Calculated properties

C4H6Cl10Ge4 (space group P-1), -0.5% uniaxial strain along [010] by r2SCAN+D3(BJ)-ATM -> strain energy 0.010 meV/atom, σ (uniaxial, tension positive) -0.044 GPa
HgSe2Sn (space group P3m1) by r²SCAN (remark: doubtful: it includes the strain energy of another functional's geometry) -> formation energy -0.20 eV/atom
CsH5KN (space group Cm) by GGA-PBEsol (remark: doubtful) -> electron band mass 0.96 m_e
ClH3Pb (space group Cmc21) by DD-RSH-CAM -> calculated VBM–CBM gap 6.35 eV
PtRuW2 (space group P4/mmm), on the lattice of W2RuNi by WC (remark: doubtful) -> density of states within about 0.2 eV of the Fermi energy 0.442 states/eV per atom
AsS2 (space group C2) by PET-MAD-S 1.6+D3(BJ) (machine-learned potential) -> formation energy -0.21 eV/atom
Cr2ZrTi2CN4 (space group Imm2) by r²SCAN -> density of states within about 0.2 eV of the Fermi energy 0.296 states/eV per atom, spin polarization P close to the Fermi level -7.83 %, largest on-site spin moment 2.720 Bohr magnetons
CuLa3S7Zr (space group P63), +2.4% biaxial strain in the (10-10) plane, other dimensions held by HISS -> electron band mass 0.73 m_e
K4Cu2AsSb (space group Amm2), -3% uniaxial strain along [100], other dimensions held by revTPSS -> calculated VBM–CBM gap 1.15 eV
AlNZr3 (space group Cmcm), +1% uniaxial strain along [010] by r2SCAN-L -> calculated VBM–CBM gap 0.00 eV
HgZn4SeTe4 (space group Cm), at 3 GPa by CAM-B3LYP -> calculated lowest direct band-gap energy E_dir 4.385 eV
paramelaconite (Cu4O3), -1.5% uniaxial strain along [100] by r²SCAN -> magnetization M 0.28 Bohr magnetons per atom
Ag2Ge4O9 (space group Pca21) by HSE -> density ρ 5.716 g/cm^3, average nearest-neighbour interatomic distance 1.835 Å, length of lattice vector a 16.28 Å, length of lattice vector b 4.795 Å, lattice parameter c 9.678 Å, average distance from the Ag site to its first coordination shell 2.394 Å
Si4Ta3Ti3 (space group Amm2) by PET-OMat-S (machine-learned potential) (remark: without LO-TO splitting) -> highest optical phonon frequency at Γ 468 cm⁻¹
BaF4Mg (space group Cmcm), +3% uniaxial strain along [010], other dimensions held by r²SCAN -> electron band mass 0.52 m_e
As2PSbSi2Zn2 (space group C2) by r²SCAN -> mean atomic volume 22.1 Å³/atom
TaNb2Mo2W6 (space group Cm), -3% biaxial strain in the (100) plane by HSE03 -> density of states within about 0.4 eV of the Fermi energy 0.376 states/eV per atom
Ba2BiO6P (space group Fm-3m) by r²SCAN (remark: without LO-TO splitting) -> highest optical phonon frequency at Γ 740 cm⁻¹
Co2CuSn2 (space group Pmma) by GGA-PBEsol -> formation energy -0.13 eV/atom
ZrTi2V6 (space group C2/m), on the lattice of ZrTi2Nb6 by HISS -> density of states within about 0.2 eV of the Fermi energy 0.389 states/eV per atom
Al8W (space group I4/mmm) by EAM (force field) (remark: doubtful: it relaxed to a cell whose proportions differ from the given one's by over 8%) -> mean atomic volume 16.6 Å³/atom
LaNiRhSbSn (space group P4/nmm) by HSE (remark: doubtful: it includes the strain energy of another functional's geometry) -> formation energy -0.93 eV/atom
GeMnO4 (space group C2/m) by HSE -> calculated VBM–CBM gap 3.22 eV
GaIn3P2Sb2 (space group Amm2) by r²SCAN -> length of lattice vector a 4.306 Å, length of lattice vector b 8.682 Å, lattice parameter c 12.30 Å, density ρ 5.197 g/cm^3, average nearest-neighbour interatomic distance 2.574 Å